DFT results

PET-OMAD-S (machine-learned potential) run on monoclinic Al₆CuRu₂ in C2/m, under 10 GPa pressure finished: volume = 13.0 Å3/atom
PET-OMat-S (machine-learned potential) run on hexagonal RuScGe in P6̄2m, -3.6% biaxial strain parallel to (0001) finished: volume = 16.3 Å3/atom
DFT-LDA run on hexagonal Na3Bi in P63/mmc finished: volume = 28.8 Å3/atom
GGA-PBE run on Hf5Al2C3 in R-3m, -2.4% biaxial strain in the (0001) plane finished: volume = 15.3 Å3/atom